Simulation summary

r²SCAN gives orthorhombic NaCaAsO<sub>4</sub> (space group Cmcm) a density of 3.51 g/cm³, an energy above competing phases of 23 meV/atom and a cohesive energy of 4.76 eV/atom.

r2SCAN+rVV10 gives monoclinic C<sub>4</sub>N<sub>4</sub>S<sub>3</sub> (space group P2<sub>1</sub>/m) a density of 2.10 g/cm³, an energy above competing phases of 312 meV/atom and a cohesive energy of 5.09 eV/atom.

PBEsol predicts that hexagonal Ti<sub>4</sub>SiN<sub>3</sub> (space group P6<sub>3</sub>/mmc) has a net moment of 0.0 μB per atom.

r²SCAN predicts that Hf3GeO8 (space group I-42m) has a net moment of 0.0 μB per atom.